At the r2SCAN+rVV10 level, a Cd-for-Sb substitution (CdSb) in Sr₂SbSnP (P1̄, No. 2) (1 in 6) (remark: doubtful: the result may have an error that comes from the set-up or the analysis) shows a largest spin moment on one atom of 0.108 μB.
At the OFR2 level, a neutral Mo-site vacancy (VMo) in W₃MoGe₄Si₄ (P4mm, No. 99) (48-atom cell) shows a density of states within about 0.4 eV of the Fermi level of 0.209 states/eV per atom.
According to PBEsol, the (100) surface plane of Sr₂RuCuO₆ (I4/m, No. 87) (7.9 Å film) (remark: doubtful) has a largest spin moment on one atom of 1.010 μB.
According to r2SCAN, YAsTe (P4/nmm, No. 129) has a lattice constant a of 4.065 Å and a lattice constant c of 9.175 Å.
At the r2SCAN level, the (010) surface plane of CuZn₃Ga (Cmcm, No. 63) (23.0 Å film) shows a density of states within about 0.2 eV of the Fermi level of 0.261 states/eV per atom.
At the PBEsol level, IrNiCu₄ (P4/mmm, No. 123) shows a formation energy of 0.10 eV/atom.
At the PBEsol level, the (101) surface of Zr4AuGe (P4/mcc) (8.4 Å film) shows a surface energy of 1.81 J/m2.
According to r2SCAN+D4, a neutral Sb-on-Ga antisite defect (SbGa) (site 6 of 7) in Ga₇As₂Sb₅ (Cm, No. 8) (42-atom cell, from the pure elements) (remark: doubtful: it includes the strain energy of another functional's geometry) has a formation energy of 1.58 eV.